{"formula": "m-hafnium oxide", "case": "Cu substitutional on Hf (CuHf), charge -1, spin 1, about C1 symmetry, nucleus: O with 3 Hf at 2.13 to 2.22 Å and 1 Cu at 2.15 Å, 2.15 Å from the atom with the most spin", "xc": "PBEsol on HSE06 geometries", "remark": "the ground state is unsure", "Fermi contact hyperfine coupling a_iso of ¹⁷O [MHz]": -15.5, "oxygen-17 anisotropic hyperfine constant b, defined by A∥ = a + 2b [MHz]": -9.39, "¹⁷O nuclear quadrupole coupling e²Qq/h [MHz]": -2.21, "Voronoi atomic spin population ρ [electrons]": 0.123}
{"formula": "HZO", "sg": "Pc", "case": "Cu substitutional on Hf (CuHf), polar orthorhombic phase, Hf and Zr in alternate (001) planes, charge -1, spin 1, about C1 symmetry, nucleus: O with 2 Zr at 2.07 to 2.17 Å and 1 Hf at 2.15 Å, 2.44 Å from the atom with the most spin", "xc": "r²SCAN on HSE06 geometries", "remark": "in a test radical the isotropic part was over 25% off the all-electron value", "Fermi contact hyperfine coupling a_iso of ¹⁷O [MHz]": -7.88, "oxygen-17 anisotropic hyperfine constant b, defined by A∥ = a + 2b [MHz]": -4.59}
{"formula": "alpha-alumina", "case": "Si-vacancy pair (SiAl–VO), charge 0, spin 1/2, about C1 symmetry, nucleus: O with 4 Al at 1.84 to 2.04 Å, 4.18 Å from the atom with the most spin", "xc": "PBEsol on HSE06 geometries", "remark": "this charge is never the stable one", "Fermi contact hyperfine coupling a_iso of ¹⁷O [MHz]": -55.2, "oxygen-17 anisotropic hyperfine constant b, defined by A∥ = a + 2b [MHz]": -5.21, "¹⁷O nuclear quadrupole coupling e²Qq/h [MHz]": 2.35, "Voronoi atomic spin population ρ [electrons]": 0.049}
{"formula": "wurtzite zinc oxide", "sg": "P6₃mc", "case": "P substitutional on O (PO), charge 0, spin 1/2, about C1 symmetry, nucleus: O with 4 Zn at 1.96 to 1.98 Å, 3.3 Å from the atom with the most spin", "xc": "hybrid DFT (HSE06)", "Fermi contact hyperfine coupling a_iso of ¹⁷O [MHz]": -11.0, "oxygen-17 anisotropic hyperfine constant b, defined by A∥ = a + 2b [MHz]": -4.83, "¹⁷O nuclear quadrupole coupling e²Qq/h [MHz]": -0.77, "η_EFG": 0.51, "Voronoi atomic spin population ρ [electrons]": 0.028, "s-orbital spin population in the atom's PAW sphere [electrons]": 0.001}
{"formula": "α-quartz silica", "sg": "P3₂21", "case": "Y substitutional on Si (YSi), charge +1, spin 1, about C1 symmetry, nucleus: O with 1 Si at 1.59 Å and 1 Y at 2.06 Å, 2.59 Å from the atom with the most spin", "xc": "hybrid DFT (HSE06)", "remark": "a lower, rearranged state exists", "Fermi contact hyperfine coupling a_iso of ¹⁷O [MHz]": -18.7, "oxygen-17 anisotropic hyperfine constant b, defined by A∥ = a + 2b [MHz]": -4.16, "¹⁷O nuclear quadrupole coupling e²Qq/h [MHz]": -2.60, "η_EFG": 0.33, "Voronoi atomic spin population ρ [electrons]": 0.051, "s-orbital spin population in the atom's PAW sphere [electrons]": 0.005}
{"formula": "rutile (titanium dioxide)", "case": "Fe substitutional on Ti (FeTi), charge 0, spin 2, about D2h symmetry, nucleus: O with 3 Ti at 1.95 to 1.96 Å, 4.54 Å from the atom with the most spin, mean of 2 alike", "xc": "PBEsol on HSE06 geometries", "Fermi contact hyperfine coupling a_iso of ¹⁷O [MHz]": -0.50, "oxygen-17 anisotropic hyperfine constant b, defined by A∥ = a + 2b [MHz]": -0.26, "¹⁷O nuclear quadrupole coupling e²Qq/h [MHz]": 0.89, "Voronoi atomic spin population ρ [electrons]": 0.006}
{"formula": "InGaZnO4", "sg": "P2/m", "case": "Li on Zn's site next to interstitial H, Ga and Zn ordered in rows, charge +1, spin 1/2, about C1 symmetry, nucleus: O with 2 Ga at 1.91 to 2.11 Å and 2 Zn at 1.97 to 2.02 Å, 2.65 Å from the atom with the most spin", "xc": "r²SCAN on HSE06 geometries", "remark": "in a test radical the isotropic part was over 25% off the all-electron value", "Fermi contact hyperfine coupling a_iso of ¹⁷O [MHz]": -6.23, "oxygen-17 anisotropic hyperfine constant b, defined by A∥ = a + 2b [MHz]": -10.5}
{"formula": "baddeleyite (zirconia)", "case": "vacancy-vacancy pair (VO–VZr), charge -3, spin 1/2, on the O site with 3 Zr at a mean 2.09 Å, about C1 symmetry, nucleus: O with 4 Zr at 2.16 to 2.28 Å, 2.25 Å from the atom with the most spin", "xc": "hybrid DFT (HSE06)", "Fermi contact hyperfine coupling a_iso of ¹⁷O [MHz]": -8.29, "oxygen-17 anisotropic hyperfine constant b, defined by A∥ = a + 2b [MHz]": -1.67, "Voronoi atomic spin population ρ [electrons]": 0.013, "s-orbital spin population in the atom's PAW sphere [electrons]": 0.001, "PAW-sphere p spin population of the atom [electrons]": 0.006}